{"formula": "adsorbate-free Pt(111)", "case": "one impact of a neutral 4 eV Xe atom, incidence angle 45° from the surface normal, impact parameters 1.59 and 1.69 Å to two top-layer Pt atoms, slab at 0 K, at peak force on the projectile", "xc": "r²SCAN molecular dynamics", "remark": "one trajectory, not a mean", "instantaneous force on the projectile [eV/Å]": 5.4, "distance between the projectile and the nearest Pt atom [Å]": 2.36, "depth of the impinging particle referenced to the topmost atom of the host (positive downwards) [Å]": -2.02, "E_kin,proj [eV]": 2.13}
{"formula": "Mo(110) (clean surface)", "case": "MoO2Cl2 adsorbed on a full inhibitor layer of hexanethiol (bound by HexSH → C6H13* + S* + ½ H2; 2.6 per nm²), 1.54 nm² supercell", "xc": "optB88-vdW//r²SCAN+rVV10", "remark": "not checked against measurements; the inhibitors move aside, over an unknown barrier", "adsorption energy of the intact molecule, negative when bound [eV]": -2.28}
{"formula": "Si(100)-(2×1):H with one H bonded to each Si of every dimer", "case": "loss peak (mostly the Si-H stretch of SiH bonded to three Si) in the infrared difference spectrum (after less before, reacting groups only, field normal to the surface, 20 cm-1 line width) of the step Si-H* + HfCl4 → Si-HfCl3* + HCl, cell area 1.2 nm²", "xc": "r²SCAN+rVV10", "remark": "the product may have lower forms", "harmonic vibrational frequency [cm⁻¹]": 2156}
{"formula": "the gas-phase reaction P(OMe)3 + NH3 → P(NH2)(OMe)2 + MeOH", "xc": "ωB97M(2)//PBE0-D3(BJ)", "remark": "not checked against measurements; the barrier from the reactants' complex may be much higher", "enthalpy of activation at 298 K (one step, relative to separated reactants) [kJ/mol]": 196.8}
{"formula": "W in place of one Cu atom 1.2 Å below the Cu(110) surface", "xc": "RPBE on rescaled rev-vdW-DF2 geometries", "remark": "the same calculation in rev-vdW-DF2 missed its lab check on pure metals", "E_sub (W replacing Cu, solid W and Cu as references) [eV]": 2.14, "energy change on moving the impurity to this site from an equivalent site 3.7 Å below the surface [eV]": 0.06}
{"formula": "InP", "sg": "F-43m, #216", "case": "P-site Ge in the core of the 30° P-core Shockley partial, Burgers vector 1/6⟨112⟩, line along ⟨110⟩, glide plane (111), core structure: glide set, with its core atoms paired along the line, one defect per 16.7 Å of line", "xc": "r²SCAN", "remark": "this method missed its lab check in Si; includes the potential of a charged line, which depends on the cell", "segregation energy to the dislocation with EF at VBM + 0.49 eV, sign chosen so that positive means attraction [eV]": 0.63, "segregation energy to the dislocation with EF at VBM + 0.99 eV, sign chosen so that positive means attraction [eV]": 0.63}
{"formula": "the reaction CH3Cl* → CH3* + Cl* on Si-terminated NiSi2(111)", "xc": "harmonic transition-state theory on r²SCAN+rVV10//rev-vdW-DF2", "remark": "the same calculation in rev-vdW-DF2 missed its lab check on barriers", "log₁₀ of the forward rate constant kf (s⁻¹) at 200 °C": 3.0, "log₁₀ of the forward rate constant kf (s⁻¹) at 300 °C": 4.5, "log₁₀ of the forward rate constant kf (s⁻¹) at 400 °C": 5.6, "log10 of the site-normalized backward rate constant in s⁻¹ at unit coverages, 300 °C": -15.7, "log10 of the reactive sticking coefficient at 300 °C": -7.7}
{"formula": "one-third dissociated H2S monolayer on zinc-blende ZnS(110) (one molecule per surface Zn, fragments SH and H)", "case": "band of the S-H stretch of SH2 bonded to Zn (the 6th highest in wavenumber of 6 such; one mode per cell), cell area 1.2 nm²", "xc": "r²SCAN+rVV10", "harmonic vibrational frequency [cm⁻¹]": 2093, "band position with Morse anharmonic correction [cm⁻¹]": 1879, "harmonic frequency with H replaced by D [cm⁻¹]": 1506}
{"formula": "gas-phase dissociative electron attachment e⁻ + Rh(C5Me5)(C2H4) → Rh(C2H4) + C5Me5⁻", "xc": "r²SCAN-D4//ωB97X-D3(BJ)", "remark": "not checked against measurements", "thermochemical threshold Eth(0 K) [eV]": 2.12}
{"formula": "Ru(0001)-(2×2) with 0.25 ML of O in hcp sites", "case": "C atom (bonded to H, 2 C and Ru; C-C 1.42 to 1.51 Å, C-Ru 2.21 Å; one of 3 alike) of intact adsorbed (benzene)(1,3-cyclohexadiene)ruthenium, surface coverage 0.99 nm⁻²", "xc": "r²SCAN ΔSCF on r²SCAN+rVV10 geometries", "remark": "its lab check passed, but had no case like this; the hole is probably overscreened in this small cell", "C 1s core-electron binding energy (CEBE) from EF on a scale anchored to one measured line [eV]": 283.93}
{"formula": "gas-phase reaction BH2Me → BH + CH4", "xc": "ωB97M(2)//PBE0-D3(BJ)", "remark": "not checked against measurements", "Δ‡H at 298 K (one step) [kJ/mol]": 401.1}
{"formula": "Nb", "case": "niobium vacancy hopping, path: a nearest-neighbour hop", "xc": "RPBE", "remark": "an unconfirmed saddle", "Em [eV]": 0.44}
{"formula": "gaseous ZrCpCl3⁺", "case": "doublet, cation of: trichloro(cyclopentadienyl)zirconium", "xc": "ωB97X-D3(BJ)", "q_Hirshfeld(Zr) [e]": 0.60, "Cp ligand charge (Hirshfeld) [e]": 0.68, "minimum Hirshfeld atomic charge q(Cl) [e]": -0.10, "maximum Cl partial atomic charge (Hirshfeld) [e]": -0.07, "Hirshfeld Nα − Nβ for the Zr atom": 0.05, "sum of Hirshfeld atomic spin populations over the Cp ligand": 0.81}
{"formula": "amorphous mixed oxide of indium, gallium and zinc in the atomic proportions 1:1:4", "case": "O atom (bonded to 4 Zn; 3.67 Å from the defect) at an O vacancy (charge +2; the missing O was bonded to 1 In, 1 Ga and 1 Zn; nearest metals Ga at 1.9 Å, In at 2.1 Å, Zn at 2.3 Å, Zn at 3.2 Å and Zn at 3.3 Å)", "xc": "r²SCAN", "remark": "such values missed their lab check; a learned potential made the glass; includes a lasting rearrangement of the glass", "C_Q(¹⁷O) [MHz]": 1.33, "electric-field-gradient (EFG) asymmetry η": 0.80}
{"formula": "freestanding Hf0.5Zr0.5O2 membrane with (111) faces and 3 cation layers, derived from the polar oIII polymorph (Pca2_1)", "case": "polar axis c, Hf and Zr in alternate planes, in-plane lattice relaxed, with areas as cut, bare", "xc": "PBEsol on r²SCAN+rVV10 geometries", "remark": "not checked against measurements; includes the effect of the field from its faces' net charge", "slab energy in excess of the bulk crystal divided by the total area of both surfaces [J/m2]": 1.213, "energy with respect to the bulk monoclinic (P21/c) phase [meV per cation]": 628.1}
{"formula": "(101) face of alpha-cristobalite SiO2 carrying 4.9 hydroxyls per square nanometre as single silanols", "case": "surface O atom (bonded to Si, and to Hf of the adsorbate; 0.3 Å below the adsorbate-free surface's top heavy atom) beside the adsorbed product of the step O-Hf(NEtMe)3* + NH3 → O-Hf(NH2)(NEtMe)2* + HNEtMe (earlier: Hf(NEtMe)4 binds at O-H and loses NEtMe as HNEtMe), surface coverage 0.61 nm⁻²", "xc": "PBEsol ΔSCF on r²SCAN+rVV10 geometries", "remark": "its lab check passed, but had no case like this; the product may have lower forms", "BE(O 1s) relative to E_vac of the surface prior to adsorption (single-line experimental calibration) [eV]": 536.40, "EB(O 1s) − EB(substrate O 1s) [eV]": -1.54}